Calculations on neutral antisite vanadium on the Ti sublattice (site 3 of 3) in VTi3C2P2 (space group #156) (32-atom cell) with SCAN+rVV10 yield a density of states within about 0.4 eV of the Fermi energy of 0.413 states/eV per atom.

Calculations on SnHf2Pb3O9 (space group #156) with optPBE-vdW yield a theoretical largest spacing between adjacent energy levels near the Fermi level of 3.190 eV and a theoretical energy gap between occupied and unoccupied states of 3.190 eV.

With PBEsol, we obtain for a F-on-O substitution (F_O) (site 1 of 4) in PbK2O2 (space group #2) (1 in 16) a net spin magnetisation per cell of 1 μ_B.

Calculations on an In-on-Mg substitution (In_Mg) in lithium niobate-type TiMgO3 (1 in 8) with PBEsol+U yield a theoretical largest spacing between adjacent energy levels near the Fermi level of 3.614 eV and a theoretical energy gap between occupied and unoccupied states of 0.000 eV. Measurements on undoped TiMgO3 (R-3) find a band gap of 3.7 eV (298 K).

Calculations on a Br-on-S substitution (Br_S) in Pt2SSeTe2 (space group #164) (1 in 6) with MS1 (remark: doubtful: it includes the strain energy of another functional's geometry) yield a substitution energy E_sub of 0.49 eV.

Calculations on P substituting for O in Ba2SrSeO6 (space group Fm-3m) (1 in 24) with r²SCAN+D4 yield a net spin magnetisation per cell of 1 μ_B and a highest spin moment of any atom of 0.348 μ_B.

With HSE03, we obtain for a (010)-oriented slab of Sc3Sb2Te (about 12 Å thick ({110} on the underlying cubic axes), with As for the outermost Sb) a work function Φ of 3.72 eV.

Calculations on VNb4O12 (space group P1) with MS-B86bl (remark: doubtful) yield a theoretical largest spacing between adjacent energy levels near the Fermi level of 1.413 eV.

With HSE06, we obtain for a neutral Mn monovacancy (V_Mn) in MnCO3 (space group #13) (40-atom cell) (remark: not the ground state) a theoretical largest spacing between adjacent energy levels near the Fermi level of 3.269 eV, a theoretical energy gap between occupied and unoccupied states of 0.673 eV, a net spin magnetisation per cell of 33 μ_B and a highest spin moment of any atom of 4.484 μ_B.

Calculations on a neutral Ge-on-Sn antisite in AgSn2GeAs4 (space group I-42m) (32-atom cell, from the pure elements) with r²SCAN+rVV10 (remark: doubtful: it includes the strain energy of another functional's geometry) yield a defect formation energy of 0.25 eV.

With PBEsol+D3(BJ), we obtain for Ga4In2As3Sb3 (space group #157) a theoretical energy gap between occupied and unoccupied states of 0.000 eV.

With HISS, we obtain for PdBaO3(010) surface (space group #12) (11.3 Å film) an IP of 6.75 eV.

Calculations on a neutral In vacancy (6-fold site) in La2Zn2In3 (space group P21/m) (28-atom cell, from the pure elements) with PET-OMAD-S (machine-learned potential) yield a defect formation energy of 1.51 eV.

With AK13, we obtain for an O-on-Se substitution (O_Se) in chalcopyrite GaCuSe2 (space group #122) (1 in 20) a theoretical largest spacing between adjacent energy levels near the Fermi level of 0.898 eV and a theoretical energy gap between occupied and unoccupied states of 0.898 eV. Experiment gives undoped GaCuSe2 (I-42d) a band gap of 1.6 eV.

With PBEsol, we obtain for BiAu(110) surface (space group #225) (6.2 Å film) (remark: doubtful) a density of states within about 0.2 eV of the Fermi energy of 0.403 states/eV per atom.

Calculations on a (010) film of RhCu5 (about 7 Å thick, with Pt for the outermost Cu) with PBEsol yield a density of states within about 0.2 eV of the Fermi energy of 1.076 states/eV per atom.

Calculations on ZnRhRuTi (space group #216) with r2SCAN yield a density of states within about 0.2 eV of the Fermi energy of 0.701 states/eV per atom and an average Fermi velocity of 3.905 10⁵ m/s.

With rev-vdW-DF2, we obtain for an In-on-Sn substitution (In_Sn) (site 1 of 3) in Sn5Te6 (space group #12) (1 in 15) a substitution energy E_sub of -0.15 eV.

Calculations on Pb2K2Ge2O7 (space group #147) with r²SCAN+rVV10 yield a formation energy from the elements of -1.80 eV atom⁻¹.

Calculations on a two-dimensional crystal of Sn3ZrSe8 (space group #10) (1 layer) with HSE06+D3 yield a theoretical energy gap of 0.92 eV.

With r²SCAN+rVV10, we obtain for wolframite-type WFeO4(001) surface (9.8 Å film) (remark: doubtful: it includes the strain energy of another functional's geometry) a specific surface energy of 1.29 J/m².

Calculations on a (0001)-oriented slab of Gd2O3 (about 12 Å thick) with PBEsol yield a theoretical energy gap of 2.99 eV.

With r²SCAN+D3(BJ), we obtain for VTi6Sb2 (space group #189) a density of states within about 0.4 eV of the Fermi energy of 0.931 states/eV per atom.

Calculations on Zn4Ba3Ge2(110) surface (space group #12) (8.2 Å film) with HSE06 yield a work function Φ of 3.04 eV.